Calculated properties

1. AlLiNa$_2$As$_2$ (Ibam): DFT-r2SCAN average volume per atom 21 A^3/atom